Calculated properties

| crystal | symmetry | functional | E_form [eV atom⁻¹] |
|---|---|---|---|
| Zr5Mn | P4/mmm | r²SCAN | 0.03 |
| RbK2As | No. 225 | r2SCAN+rVV10 | -0.46 |
| Mg9Si5 | No. 155 | r²SCAN | -0.12 |
| Cs3Sc2NpS6 | No. 12 | r2SCAN+rVV10 | -1.97 |